Computed values

With r2SCAN shifted to the HSE06 gap, we obtain for ordered Cu3Ta0.5Nb0.5Se4 (#216) a direct absorption at 589 nm of 0.00 per μm and an efficiency of an ideal solar cell 0.5 μm thick by direct absorption of 6.7 %. With r2SCAN shifted to the HSE06 gap, we obtain for Cs2BiPaO6 (#225) a direct absorption at 589 nm of 0.00 per μm and an efficiency of an ideal solar cell 0.5 μm thick by direct absorption of 10.3 %.